At the PET-MAD, anharmonic (SCPH), on a structure that the potential relaxed and DFT didn't level, MoO3 [R3c] (temperature: 300) shows an anharmonicity σ, without zero-point motion, at 300 K by SCPH in a learned potential of 0.20.